Computed values

Q: What does optB86b-vdW give for Rh2SbAsSe2 [P2_1, #4] (remark: doubtful: it includes the strain energy of another functional's geometry)?
A: The excess enthalpy over a mechanical mixture of P213 RhSbSe and P213 RhAsSe is 23.01 meV per atom.